Calculated properties

a free-standing (100) film of 6 cation layers cut from body-centred tetragonal (P42/mnm) ZnO, indexed on a 5.5 × 5.5 × 3.3 Å cell, 2×1 cell, with 2 H2O taken up on each face per 36 Å² cell
functional: one-shot HSE06 on r²SCAN+rVV10 orbitals and geometries
remark: the same calculation in r2SCAN+rVV10 missed its lab check
surface energy (mean of both faces, relative to the crystal and free H2O at 0 K): -0.1 J/m²
energy change from the bare film (per H2O taken up, negative if favorable): -0.892 eV

amorphous indium-zinc oxide (2:1 In:Zn), In atom (bonded to 6 O; 3.67 Å from the defect) at interstitial H (charge +1; as a hydroxyl; nearest metals In at 2.6 Å, In at 2.7 Å, In at 2.8 Å, In at 2.9 Å and In at 3.0 Å)
functional: HSE06 on r²SCAN geometries
remark: such values missed their lab check, which had only other elements; a learned potential made the glass
quadrupole coupling C_Q of ¹¹⁵In: 294 MHz

α-cristobalite SiO2(101) with 4.9 single silanols per nm², N atom (in C7H13HfN2; bonded to 2 C and Hf; accepting an H bond from O) of the adsorbed product of the step O-Hf(C5H5)(NMe2)2* + NH3 → O-Hf(C5H5)(NH2)(NMe2)* + HNMe2 (earlier: HfCp(NMe2)3 binds at O-H and loses NMe2 as HNMe2), coverage 0.61 per nm²
functional: r²SCAN ΔSCF on r²SCAN+rVV10 geometries
remark: not checked against measurements; the product may have lower forms
core-level N 1s binding-energy shift (relative to N bonded to 2 C and Hf in gaseous HfCp(NMe2)3, a mean over 3 such atoms): 0.67 eV
initial-state part of the N 1s shift (relative to N bonded to 2 C and Hf in gaseous HfCp(NMe2)3, a mean over 3 such atoms): 1.20 eV
final-state (screening) part of the N 1s shift (relative to N bonded to 2 C and Hf in gaseous HfCp(NMe2)3, a mean over 3 such atoms): -0.53 eV

Si0.5Ge0.5(100)-(2×1), with one H on each dimer atom, etch step (*GeH)(*Si)2Si(OH) + H2O(g) + H2O(g) → (*Si)2Si(OH)2 + *GeH2 + H2O(g) (H2O breaking the Si-Ge dimer bond, with a second H2O as the proton's relay), at the Si that starts bonded to O at 1.66, Si at 2.35, Si at 2.36 and Ge at 2.47 Å, whose 2.47 Å bond breaks, 1.22 nm² cell
functional: HSE06-D3(BJ)//r²SCAN+rVV10 with a ωB97M-V cluster correction
remark: r2SCAN+rVV10 missed its lab check on barriers; one random arrangement of the alloy; the saddle may be that of another motion
activation barrier (from the adsorbed state): 0.99 eV
transition-state energy (relative to the separated reactants): 0.18 eV
reverse barrier (from the adsorbed products): 1.51 eV

CHOH adsorbed on Ru(0001) precovered with 1.3 chd per nm², 1.59 nm² cell, chd: 1,3-cyclohexadiene
functional: rev-vdW-DF2
remark: an adsorbed state may be short-lived; the search may have missed a lower arrangement of the layer
shortest bond from adsorbate C to surface Ru: 2.06 Å
shortest bond from adsorbate O to surface Ru: 2.23 Å
C-H bond length within the adsorbate: 1.10 Å
C-O bond length within the adsorbate: 1.50 Å
O-H bond length within the adsorbate: 0.98 Å

Be substituting for Ni in amorphous Ni60Nb40, site average
functional: PBEsol on r²SCAN geometries
remark: not checked against measurements; a learned potential made the glass; some hops differ from the host atom's; only 2 sites gave a value; sites were chosen for an easy hop of the host's atom
binding energy to a neighbouring Ni vacancy (positive if they attract): -0.17 eV

boron arsenide (BAs) in F-43m, compression ∥ [100], all other σij = 0
functional: DFT (PBEsol)
true compressive stress (at 12% compressive strain): 24.0 GPa
true compressive stress (at 14% compressive strain): 25.8 GPa
true compressive stress (at 16% compressive strain): 27.2 GPa
true compressive stress (at 18% compressive strain): 28.2 GPa
true compressive stress (at 20% compressive strain): 28.8 GPa
true compressive stress (at 22% compressive strain): 29.1 GPa

O vacancy plus added NH near the interface between amorphous ZrO2 and the amorphous Al2O3 beneath it, within non-crystalline Al2O3, 0.1 Å from interface no. 1
functional: TASK
remark: one site in one model; the same calculation in HSE06 missed its lab check
transition level above valence band of amorphous ZrO2 (+2/0): 0.82 eV